[r2SCAN meta-GGA] La3ThTi2V2O12 (P1, triclinic): formation energy = -3.43 eV per atom
[r2SCAN+rVV10] Na2SiAs2 (Ibam, orthorhombic): computed energy gap = 0.92 eV
[r2SCAN meta-GGA] Fe3Pt (Pm-3n): magnetic moment per atom = 2.33 μB per atom [measured: Fe3Pt (Cu3Au (L1_2) type, ordered, Pm-3m): saturation moment per atom 2.2 μB (extrapolated to 0 K, magnetization)]
[PET-MAD] ordered RuAs0.5P0.5 (P21/m, monoclinic), (101) facet: adsorption energy of intact CH4 from a machine-learned potential, with geometries optimized by the same potential = -0.20 eV
[r2SCAN+rVV10] TlInS2-II: magnetic moment per atom = 0.00 μB per atom
[r2SCAN+D4] Nb3Te2I6 (P3m1, trigonal): cell volume per atom = 32.5 A^3/atom
[DFT (PBEsol)] Hf4CdB6Bi (P3m1): cell volume per atom = 13.2 A^3/atom
[HSE06 hybrid DFT] InGa3Se5 (I212121, orthorhombic): computed energy gap = 0.64 eV
[r2SCAN0] Li2HfNb6O11 (P-3m1, trigonal): computed direct band gap = 2.41 eV, mass per unit volume = 6.43 g/cm^3
[r2SCAN meta-GGA] Ac5Th3Ti4N14 (P4mm, tetragonal): formation energy = -1.73 eV per atom
[r2SCAN+rVV10] HgF2·H2O (P21, monoclinic): bulk modulus = 54 GPa
[r2SCANh] Mg11Al6Ti6O32 (R-3m, rhombohedral): computed direct band gap = 4.55 eV, mass per unit volume = 3.62 g/cm^3, energy above the lowest-energy combination of other phases = 56 meV atom⁻¹